First-principles data

When Co1 O6 Sb1 Sr2 (space group I4/m, #87) is calculated with GGA-PBEsol (remark: not the ground state; without LO-TO splitting), the ω_max(Γ) is 591 1/cm.
When Zn4N2Se (space group Cmcm) is calculated with PET-OMat-S (machine-learned potential) (remark: without LO-TO splitting), the ω_max(Γ) is 543 1/cm.
When C2 F2 O4 Xe1 (space group C2/m, #12) is calculated with r²SCAN+D3(BJ) (remark: without LO-TO splitting), the ω_max(Γ) is 2382 1/cm.
We ran PET-OMat-S (machine-learned potential) on Al2 Fe3 Ga1 (space group P-3m1, #164) (remark: without LO-TO splitting) and found that its ω_max(Γ) is 355 1/cm.
When Al1 F6 Rb3 (space group I4/m, #87) is calculated with GGA-PBEsol (remark: without LO-TO splitting), the ω_max(Γ) is 552 1/cm.
When Zn2CdSe3 (space group Cmc21) is calculated with r2SCAN meta-GGA (remark: without LO-TO splitting), the ω_max(Γ) is 216 1/cm.
When Pt1 Ti3 (space group Cmcm, #63) is calculated with HSE06 hybrid DFT (remark: doubtful: it relaxed to a cell whose proportions differ from the given one's by over 8%; without LO-TO splitting), the ω_max(Γ) is 296 1/cm.
We ran PET-OMat-S (machine-learned potential) on Co1 La1 Zn6 (space group P4/mmm, #123) (remark: not the ground state; without LO-TO splitting) and found that its ω_max(Γ) is 215 1/cm.
When Cu2 Na1 S4 Sb1 (space group I-42m, #121) is calculated with PET-MAD-S 1.6 (machine-learned potential) (remark: without LO-TO splitting), the ω_max(Γ) is 346 1/cm.
We ran PET-OMat-S+D3(BJ) (machine-learned potential) on S1 Se1 Sn1 (space group P6_3mc, #186) (+3% biaxial strain in the (0001) plane) (remark: without LO-TO splitting) and found that its ω_max(Γ) is 300 1/cm.
When B3 Ga2 N5 (space group Cm, #8) is calculated with PET-MAD-S 1.6 (machine-learned potential) (remark: without LO-TO splitting), the ω_max(Γ) is 1072 1/cm.
We ran GGA-PBEsol on Fe14AlGa (space group Cmmm) (remark: without LO-TO splitting) and found that its ω_max(Γ) is 406 1/cm.
When Nb4 S5 Se3 (space group P3m1, #156) is calculated with rVV10 (remark: without LO-TO splitting), the ω_max(Γ) is 355 1/cm.
When Co3 Pt7 (space group C2/m, #12) is calculated with MACE-MPA-0 (machine-learned potential) (remark: without LO-TO splitting), the ω_max(Γ) is 198 1/cm.
We ran MACE-MPA-0 (machine-learned potential) on Zr2WAu (space group P4/mmm) (remark: without LO-TO splitting) and found that its ω_max(Γ) is 181 1/cm.
When B1 Co1 Mg1 Pt2 (space group P4/mmm, #123) is calculated with PET-OMat-S (machine-learned potential) (remark: without LO-TO splitting), the ω_max(Γ) is 604 1/cm.
We ran MACE-MPA-0 (machine-learned potential) on Al1 As2 Ga2 N1 (space group Imm2, #44) (remark: doubtful: it relaxed to a cell whose proportions differ from the given one's by over 8%; without LO-TO splitting) and found that its ω_max(Γ) is 473 1/cm.
We ran PET-OMat-S (machine-learned potential) on P1 Pd1 Pt2 Te1 (space group P2_1/m, #11) (remark: without LO-TO splitting) and found that its ω_max(Γ) is 394 1/cm.
When SrAgAs (space group I41md) is calculated with GGA-PBEsol (remark: without LO-TO splitting), the ω_max(Γ) is 199 1/cm.
When Mg3 Nb2 O8 (space group C2/m, #12) is calculated with GGA-PBEsol (remark: without LO-TO splitting), the ω_max(Γ) is 844 1/cm.
We ran r2SCAN meta-GGA on Fe2 O5 Y2 (space group P4_2/m, #84) (remark: doubtful; without LO-TO splitting) and found that its ω_max(Γ) is 876 1/cm.
When Be3 Cd1 S3 Te1 (space group R3m, #160) is calculated with GGA-PBEsol (remark: without LO-TO splitting), the ω_max(Γ) is 571 1/cm.
When Au2 Nb1 Pd9 (space group I4/mmm, #139) is calculated with MACE-MPA-0 (machine-learned potential) (remark: without LO-TO splitting), the ω_max(Γ) is 203 1/cm.
When Li1 O4 Sc1 Zn2 (space group I-42m, #121) is calculated with MACE-MPA-0 (machine-learned potential) (remark: without LO-TO splitting), the ω_max(Γ) is 573 1/cm.
We ran GGA-PBEsol on La4 P1 Sn1 Te2 (space group P2/m, #10) (remark: without LO-TO splitting) and found that its ω_max(Γ) is 216 1/cm.
We ran r²SCAN+D3(BJ) on tetrafluorobenzene (space group P2_1/c, #14) (at 8 GPa) (remark: without LO-TO splitting) and found that its ω_max(Γ) is 3334 1/cm.
We ran SevenNet-0 (machine-learned potential) on Ba1 La5 O8 (space group I-4, #82) (remark: without LO-TO splitting) and found that its ω_max(Γ) is 407 1/cm.
We ran HSE06+D3(BJ) on Nb1 S5 Te1 W2 (space group P3m1, #156) (remark: without LO-TO splitting) and found that its ω_max(Γ) is 452 1/cm.
When Nb5 S2 (space group I4/mmm, #139) is calculated with r²SCAN+D3(BJ) (remark: without LO-TO splitting), the ω_max(Γ) is 318 1/cm.
When Mg2LiAlSe4 (space group I-42m) is calculated with HSE06 hybrid DFT (remark: without LO-TO splitting), the ω_max(Γ) is 366 1/cm.
We ran PET-OMat-S (machine-learned potential) on Cr6NiPt (space group Pm-3) (remark: without LO-TO splitting) and found that its ω_max(Γ) is 280 1/cm.
We ran BLYP on Ge3SeTe2 (space group P3m1) (remark: doubtful: it relaxed to a cell whose proportions differ from the given one's by over 8%; without LO-TO splitting) and found that its ω_max(Γ) is 194 1/cm.